DFT results

RPBE//r2SCAN+rVV10 gives the reaction toluidine → C7H8N* + H* (by N-H scission; toluidine = p-toluidine) on clean (110) facet of W (1.13 nm² surface unit cell) (remark: r2SCAN+rVV10 missed its lab check on barriers) a barrier height measured from the adsorbed state of 0.84 eV and a ΔE‡ relative to the separated reactants of -0.41 eV.